Calculated properties

Crystal  Case  Functional  Remark  Result
clean RuAl(110) surface  Mo atom (bonded to 6 C, and to 2 Al of the surface) of intact adsorbed Mo(CO)6, surface coverage 1.00 nm⁻²  r2SCAN+rVV10  at best metastable, as a reacted form is lower  d_min(Mo–C) 2.01 angstrom; d_max(Mo–C) 2.39 angstrom; shortest Mo–Al bond length to the surface 2.83 angstrom; longest Mo–Al bond length to the surface 2.85 angstrom; height relative to the topmost heavy atom of the surface before adsorption 2.3 angstrom
bare NiAl(110)  Mo atom (in C5MoO5; bonded to 5 C, and to 2 Ni and 2 Al of the surface) of reacted Mo(CO)6 (split into C5MoO5 (on Al and Ni) and CO (on Ni)), coverage 1.08 per nm²  r2SCAN+rVV10  other products may be lower  d_min(Mo–C) 1.99 angstrom; d_max(Mo–C) 2.06 angstrom; shortest Mo–Ni bond length to the surface 2.88 angstrom; longest Mo–Ni bond length to the surface 2.90 angstrom; shortest Mo–Al bond length to the surface 3.04 angstrom; longest Mo–Al bond length to the surface 3.05 angstrom
β-Si3N4 (0001) with surface densities of 6.0 nm⁻² for NH2 and 6.0 nm⁻² for NH  Mo atom (in C5MoO5; bonded to 5 C, and to N of the surface) of the adsorbed product of the step Mo(CO)6 → Mo(CO)5* + CO, surface coverage 0.67 nm⁻²  r2SCAN+rVV10  the product may have lower forms  d_min(Mo–C) 1.97 angstrom; d_max(Mo–C) 2.05 angstrom; length of the Mo-N bond to the substrate 2.35 angstrom; height relative to the topmost heavy atom of the surface before adsorption 2.3 angstrom
clean Co(0001)  Mo atom (bonded to 6 C, and to 2 Co of the surface) of intact adsorbed Mo(CO)6, surface coverage 1.19 nm⁻²  r2SCAN+rVV10  at best metastable, as a reacted form is lower  d_min(Mo–C) 2.02 angstrom; d_max(Mo–C) 2.28 angstrom; shortest Mo–Co bond length to the surface 2.62 angstrom; longest Mo–Co bond length to the surface 2.66 angstrom; height relative to the topmost heavy atom of the surface before adsorption 2.4 angstrom
clean W(110)  Mo atom (bonded to 6 C) of intact adsorbed Mo(CO)6, surface coverage 0.88 nm⁻²  r2SCAN+rVV10  at best metastable, as a reacted form is lower  d_min(Mo–C) 2.06 angstrom; d_max(Mo–C) 2.14 angstrom; height relative to the topmost heavy atom of the surface before adsorption 2.5 angstrom
hydroxylated (-111) surface of monoclinic ZrO2 with 4.5 bridging OH groups per nm²  Mo atom (bonded to 6 C) of intact adsorbed Mo(CO)6, surface coverage 0.75 nm⁻²  r2SCAN+rVV10  -  d_min(Mo–C) 2.02 angstrom; d_max(Mo–C) 2.07 angstrom; height relative to the topmost heavy atom of the surface before adsorption 3.4 angstrom